HISS predicts that Cu_Ga near the a-Al₂O₃/a-InGa₃Zn₂O₈ interface (0.4 Å into the amorphous InGa3Zn2O8 from interface 1, at a site bonded to 4 O) (remark: one site in one model; a metastable level in HSE06; the glass itself may hold the carrier; includes a wider rearrangement of the stack; involves a charge at which the stack's own anions bond to each other; not converged with the cell's size; an unsure charge correction; a broken-symmetry spin state; its depth differs with its charge) has an ε(+4/+3) − E_VBM, a-InGa₃Zn₂O₈ of 3.65 eV.